crystal; symmetry; case; theory; remark; isotropic ²⁹Si hyperfine coupling a [MHz]; axial ²⁹Si hyperfine coupling b (A∥ = a + 2b) [MHz]
4H-SiC; P63mc; O_C–O_i center, 4H polytype, charge +1, spin 1/2, on the hexagonal site of C, about Cs symmetry, nucleus: Si with 4 C at 1.86 to 1.89 Å, 2.97 Å from the atom with the most spin, mean of 2 alike; DD-PBE0 on HSE06 geometries; "this charge is never the stable one; the isotropic part lacks core polarization"; -26.9; -1.36